First-principles data

With rev-vdW-DF2, we obtain for the reaction HCOOH* + Cl* → HCOO* + HCl* on Rh(211) precovered with 5.6 Cl per nm² (simulation cell of 1.07 nm² in the surface plane) (remark: this method missed its lab check on clean surfaces' barriers; the saddle has no imaginary mode on a rigid slab) an activation energy E<sub>a</sub> (reference: reactants adsorbed separately) of 0.55 eV, a reverse activation energy relative to the separately adsorbed products of 0.17 eV and a ΔE<sub>a</sub>,app (covered − clean), with gas-phase reference states of 1.04 eV.

With r²SCAN+rVV10, we obtain for interstitial Co in alpha-As2Te3 (C2/m) (remark: this charge state isn't settled) a Bader charge on Co for defect charge state q = +3 of 0.25 e, a Bader charge on Co for defect charge state q = +2 of 0.35 e, a Bader charge on Co for defect charge state q = 0 of 0.18 e and a Bader charge on Co for defect charge state q = -1 of 0.04 e.

With LAK on r²SCAN geometries, we obtain for BAs (F-43m) with S on 3.12% of the As sites (1.1×10²¹ cm⁻³) (periodic array of neutral dopants, at the undoped r2SCAN lattice, no spin-orbit coupling) (remark: not checked against measurements) a conduction band edge shift ΔE<sub>c</sub> on doping (lowest split level) of -0.127 eV, a Bloch spectral weight of the lowest-lying level of the split CB edge of 76 %, a shift of the second-lowest split CBM level upon doping of -0.063 eV and a spectral weight of the first excited sublevel of the split conduction band minimum (CBM) of 19 %.

Calculations on the etch step Cl2(g) → Cl (on the site's neighbour Si) + Cl (on the site's own Si), with the surface's Si-Si parted (the first reaction of Cl2 near the Si-Si back bond of (*Si)(*SiH)2SiH) on Si(110), with one H on each top Si atom (1.25 nm² cell) with r²SCAN+rVV10 (remark: its k-points omit Γ, so the gap may be too wide) yield a highest occupied level of the slab relative to the vacuum level before reaction of -5.31 eV and a slab LUMO energy vs. vacuum before the reaction step of -3.23 eV.

With ωB97M-V//r²SCAN+rVV10, we obtain for W(NtBu)2(NMe2)2 adsorbed on bare Si0.5Ge0.5(100), with buckled dimers (p(2×2)) (molecular adsorption, coverage 0.41 nm⁻²) (remark: the same calculation in r2SCAN+rVV10 missed its lab check; partly dissociated, with a bond stretched by over 18%; one random arrangement of the alloy) an adsorption energy, negative when adsorption is favourable of -3.50 eV.

Calculations on single Hf atom on free-standing ML h-BN with an N-rich 5-7 tilt grain boundary (N-N bonds, misorientation 21.8°) with RPBE on r²SCAN+rVV10 geometries (remark: not checked against measurements; a trap on the path costs more to leave; from below, a trap on the path costs more to leave; the highest hop lies on one face, not in the crossing; assumes that the spin changes freely) yield an activation energy for passing through the sheet from above, starting from the landing site of 0.39 eV and a ΔE‡ for upward passage through the sheet, relative to the landing site on the lower face of 0.56 eV.

Calculations on *SiHI<sub>3</sub> → *SiI<sub>3</sub> + *H on the Co/Si-terminated CoSi<sub>2</sub>(110) facet with optB88-vdW//rev-vdW-DF2 (remark: not checked against measurements) yield a Δ<sub>r</sub>E for separately adsorbed species of -0.95 eV.

Calculations on an ordered monolayer of the phosphonic acid C12H11O3P (R-PO(OH)2 → RPO3H* + H*, R = biphenyl-4-yl, H* on a surface anion) on bare rutile TiO2(110) with r²SCAN+rVV10 on rev-vdW-DF2 geometries (remark: not checked against measurements; sensitive to the slab's thickness; a small difference, which magnifies errors; at one density or more, protons moved, so the layer isn't quite the equation's product) yield a ΔE per added molecule (2.61 → 3.49 molecules/nm², ΔE < 0 favorable) of -2.6 eV.